DFT results

1. IrNb (space group Pmma, no. 51), on the lattice of WIr: DFT-PBEsol (remark: doubtful) mean Fermi velocity 4.482 10⁵ m/s